First-principles data

Formula & Space group & Case & Method & Remark & Result \\
\hline
Al(CH$_3$CH(CH$_3$)O)Cl$_2$* on Al-terminated γ-TiAl(110) & - & - & detailed balance with unit sticking on r²SCAN+rVV10//rev-vdW-DF2 & the same calculation in rev-vdW-DF2 missed its lab check on binding energies; the slab's lower magnetic state isn't used & desorption rate constant at 200 °C, log10(k/s⁻¹) -10.7; desorption rate constant at 300 °C, log10(k/s⁻¹) -5.7; desorption rate constant at 400 °C, log10(k/s⁻¹) -2.2 \\
B2 NiAl & Pm-3m & Mn on Al's site & RPBE & not checked against measurements & relaxation volume 0.7 Å³; site-projected magnetic moment at the solute, μ$_{solute}$ 3.4 Bohr magnetons; defect-induced magnetic moment change ΔM 4.2 Bohr magnetons; dE_f/dε for biaxial strain in the (001) plane, tension positive -5 meV/%; formation energy change per unit tensile strain under [100] uniaxial stress -1 meV/% \\
Ta & Im-3m & step along [1-10] on the (110) surface, unreconstructed, one layer high, from the vicinal (9 9 -2) surface with terraces 14.8 Å wide, for the Ta atom with 11 neighbours within 3.41 Å & DFT (PBEsol) & - & outward displacement from the bulk position normal to the vicinal surface -0.01 Å; average relative bond-length change Δd/d$_{bulk}$ -0.7 %; centre of gravity of the occupied d states referenced to the Fermi energy -1.60 eV \\
SiH$_2$SiH$_2$* → 2 SiH$_2$* on the Si-terminated IrSi(011) surface (b < a < c) & - & - & RPBE//rev-vdW-DF2 & not checked against measurements; an adsorbate has partly split; a pose with a barely broken bond is lower & surface reaction energy ΔE, each adsorbate in its own cell -0.71 eV \\
AlN(0001) fully covered by NH$_2$ and NH$_3$ in a 3:1 ratio, one per top Al site & - & reaction N-H* + Hf(MeCp)2Me(OMe) → N-Hf(MeCp)2(OMe)* + CH4 (Hf(MeCp)2Me(OMe) = methoxo(methyl)bis(methylcyclopentadienyl)hafnium), 1.00 nm² cell & rev-vdW-DF2//r²SCAN+rVV10 & not checked against measurements; the polar slab has an unscreened field & reaction energy to the adsorbed products, relative to the separated reactants 0.00 eV; net reaction energy with reactants and products at infinite separation 0.24 eV; reaction energy between isolated reactants and isolated products, surface annealed 0.12 eV; energy cost of desorbing the volatile by-product 0.24 eV \\
hcp Ru(11-20) with one adsorbed Ru atom per cell & - & 80 Å² surface cell & PBEsol + Boltzmann transport & the same calculation in r2SCAN missed its lab check & 1 − p, with p the Fuchs specularity parameter (0 for specular reflection) 0.797; surface-scattering contribution to the resistivity–thickness product per surface, thick-film limit, averaged over current directions 6.16 μΩ cm nm; resistivity size-effect coefficient per surface, Δρ × t, thick-film limit, transport along [0001] 3.32 μΩ cm nm; resistivity size-effect coefficient per surface, Δρ × t, thick-film limit, transport along [1$\bar{1}$00] 9.02 μΩ cm nm; cross section for diffuse scattering per defect 14.4 Å²; ρt (defective) − ρt (clean), scaled to an areal defect density of 1 nm⁻² 1.11 μΩ cm nm \\
bare monoclinic-phase HfO$_2$ (001) substrate & - & surface Hf atom (bonded to 6 O, and to S of the adsorbate; 1.0 Å below the adsorbate-free surface's top heavy atom) beside reacted EtSH (split into C2H5S (on Hf) and H (on O)), coverage 0.95 per nm² & r²SCAN+rVV10 & the surface is metastable, as it has a lower form; other products may be lower & smallest bonded Hf–O distance 1.96 Å; d$_{max}$(Hf–O) 2.71 Å; substrate–adsorbate bond distance d(Hf–S) 2.71 Å \\
amorphous InGaZnO$_4$ quenched at 3 K/ps & - & O atom (neighbours Ga at 1.84 Å (which has 3 O), Zn at 1.93 Å (4 O), In at 2.10 Å (6 O); 3.04 Å from the defect) at an O vacancy (charge +1; the missing O was bonded to 2 Ga and 1 Zn; nearest metals Ga at 1.6 Å, Zn at 1.7 Å, Ga at 2.1 Å, Zn at 3.6 Å and Zn at 3.6 Å) & HSE06 on r²SCAN geometries & a learned potential made the glass; this form is never the stable one in HSE06 & N$_s$↑ − N$_s$↓ in the atom's PAW sphere 0.005 electrons; p component of the local spin magnetization in the PAW sphere 0.053 electrons \\
surface reaction N$_2$H$_4$* + I* ⟶ NH$_2$NH* + HI* on the Mo(111) slab & - & - & RPBE//rev-vdW-DF2 & not checked against measurements & surface reaction energy ΔE, each adsorbate in its own cell 1.40 eV \\
β-NbPd$_3$ & - & r2SCAN structure, axes c < a < b & PBEsol + Boltzmann transport with a constant relaxation time & the same calculation in r2SCAN missed its lab check on Hall coefficients for a constant mean free path; a component's sign depends on the scattering that is assumed; so anisotropic that a polycrystal's value can lie far from the mean & ordinary low-field Hall coefficient R$_H$ for B ∥ a at 295 K (negative for electrons) 7.37 ×10⁻¹⁰ m³/C; ordinary Hall effect (OHE) coefficient in a weak b-axis magnetic field at 295 K (negative for electrons) 2.76 ×10⁻¹⁰ m³/C; R$_H$ (ordinary, B → 0, B ∥ c, T = 295 K, negative if electron-like) 5.66 ×10⁻¹⁰ m³/C; orientation-averaged normal Hall coefficient at 295 K (low field, negative for n-type conduction) 5.26 ×10⁻¹⁰ m³/C \\
gas-phase reaction Hf(NMe2)3(NSi2H6) → Hf(NMe2)3 + NSi2H6 & - & NSi2H6: disilylamido & a collision-limit estimate on PBE0-D3(BJ) & not checked against measurements & log10 k$_∞$ (s⁻¹), upper bound, 200 °C -32.8; log10 k$_∞$ (s⁻¹), upper bound, 300 °C -23.6; log10 k$_∞$ (s⁻¹), upper bound, 400 °C -17.2 \\
clean Ru(0001) vs. methylated amorphous SiO$_2$ as a proxy for SiOCH, with Si-CH$_3$ and OH densities of 2.8 and 1.4 nm⁻² & - & initial uptake of (2,4-dimethylpentadienyl)(ethylcyclopentadienyl)ruthenium after the inhibitor trimethoxy(propyl)silane (100 Pa; a layer with a one-molecule gap in each cell wherever it stays), precursor at 10 Pa & transition-state theory on r²SCAN+rVV10 (no better than guessing on published processes) & this method missed its lab check on sticking probabilities; first steps on ideal surfaces, not a film's selectivity; one patch of a glass that a learned potential made; the slab may have a lower form; this approach missed its lab check on selectivity; uptake on SiOCH may be too low & base-10 logarithm of the uptake rate on Ru(0001) relative to SiOCH at 250 °C 11.0; base-10 logarithm of the uptake rate on Ru(0001) relative to SiOCH at 350 °C 9.5 \\